RuCoNi₂Si₈ (ruthenium cobalt nickel silicide) (P2/m, monoclinic) (-3% biaxial strain in the (001) plane, other dimensions held) was studied in DFT (PBEsol), where its computed E_gap equals 0.0 eV.

LaYGa2O6 (P4/mmm) (at 3 GPa) was studied in HSE06@PBE, where its computed smallest direct gap equals 4.921 eV.

MgCoO₂ (magnesium cobalt oxide) (Pmn2₁, orthorhombic) was studied in DFT (PBEsol), where its lattice parameter a equals 3.231 angstrom, its b-axis lattice constant equals 5.606 angstrom, its unit-cell parameter c equals 5.109 angstrom, its ρ_calc equals 4.136 g/cm^3, its mean nearest-neighbor separation equals 1.951 angstrom and its smallest first-neighbour distance of oxygen equals 1.946 angstrom.

Within DFT-LDA, Hg₂Zn₂S₃Se (P3m1, trigonal) (remark: without LO-TO splitting) is found to have a highest optical phonon frequency at Γ of 336 cm⁻¹.

SnGe (tin germanide) (P6₃mc, hexagonal) (+2.4% biaxial strain in the (11-20) plane) was studied in GFN1-xTB (tight binding), where its lowest ω_opt(Γ) (< 0 if imaginary) equals 33.54 cm⁻¹.

InGaAl5As7 (Cm) (-2% uniaxial strain along [010]) was studied in DFT (PBE), where its first-shell Al bond distance (max.) equals 2.500 angstrom and its mean transverse strain ε_trans equals 0.481 %.

Within PBE+D3(BJ), PdPt₃Te₄ (palladium platinum telluride) (Cm, monoclinic) is found to have an atomic volume of 22 Å^3/atom.

Li₂CoCl₄ (lithium cobalt chloride) (Cmmm, orthorhombic) was studied in DFT (PBEsol), where its computed E_gap equals 0.0 eV.